DFT results

YRe2SiC (space group Cmcm), +1.5% uniaxial strain along [100], other dimensions held by revPBE → near-Fermi-level density of states (DOS, window half-width ≈ 0.2 eV) 0.437 states/eV per atom
monoclinic platinum palladium titanium silicide Pt<sub>2</sub>PdTiSi<sub>4</sub> (space group Pm, monoclinic) by WC → near-Fermi-level density of states (DOS, window half-width ≈ 0.2 eV) 0.586 states/eV per atom
EuAl2Si2 (space group P-3m1), on the lattice of CaAl2Si2 by GGA-PBE (remark: doubtful) → near-Fermi-level density of states (DOS, window half-width ≈ 0.2 eV) 0.584 states/eV per atom, spin polarization near the Fermi level 74.99 %
rock-salt LaSe (space group Fm-3m, cubic) by GGA-PBE → near-Fermi-level density of states (DOS, window half-width ≈ 0.2 eV) 0.634 states/eV per atom, avg. Fermi velocity v<sub>F</sub> 6.510 10⁵ m/s